{"formula": "MgAg2SiS4", "sg": "No. 82", "xc": "PBEsol", "lattice constant a [Å]": 5.605, "lattice constant c [Å]": 10.72}
{"formula": "BiInSe3", "sg": "No. 11", "xc": "PBE+D3(BJ)", "lattice constant a [Å]": 7.057, "lattice constant b [Å]": 4.045, "lattice constant c [Å]": 9.608, "density [g/cm³]": 6.995, "mean distance to the nearest neighbour [Å]": 2.775, "β of the conventional cell [°]": 103.9}
{"formula": "MoSeTe", "sg": "No. 187", "xc": "rev-vdW-DF2", "lattice constant a [Å]": 3.418, "lattice constant c [Å]": 27.14}
{"formula": "GaAlAs2", "sg": "P1", "xc": "PBE", "lattice constant a [Å]": 5.747, "lattice constant b [Å]": 7.045, "lattice constant c [Å]": 8.140}